DFT results

crystal & case & functional & result \\
\hline
gaseous SnCl(OMe) & name: chloro(methoxo)tin & ωB97M-V//ωB97X-D3(BJ) & Sn 5s share of the orbital emptied by vertical ionization 26 %; O 2p share of the orbital emptied by vertical ionization 25 %; Sn 5p share of the orbital emptied by vertical ionization 22 %; Cl 3p share of the orbital emptied by vertical ionization 16 %; H 1s share of the orbital emptied by vertical ionization 5 %; root-mean-square radius of the orbital emptied by vertical ionization 2.0 Å \\
gaseous SnCl2(NH2) & name: amidodichlorotin & ωB97M-V//ωB97X-D3(BJ) & Sn 5s share of the orbital emptied by vertical ionization 27 %; Cl 3p share of the orbital emptied by vertical ionization 25 %; Sn 5p share of the orbital emptied by vertical ionization 23 %; N 2p share of the orbital emptied by vertical ionization 20 %; share of the orbital emptied by vertical ionization that lies outside the free atoms' occupied shells 4 %; root-mean-square radius of the orbital emptied by vertical ionization 2.0 Å \\
gaseous SnF2(OH) & name: difluoro(hydroxo)tin & ωB97M-V//ωB97X-D3(BJ) & Sn 5s share of the orbital emptied by vertical ionization 38 %; Sn 5p share of the orbital emptied by vertical ionization 21 %; F 2p share of the orbital emptied by vertical ionization 19 %; O 2p share of the orbital emptied by vertical ionization 17 %; share of the orbital emptied by vertical ionization that lies outside the free atoms' occupied shells 5 %; root-mean-square radius of the orbital emptied by vertical ionization 1.7 Å \\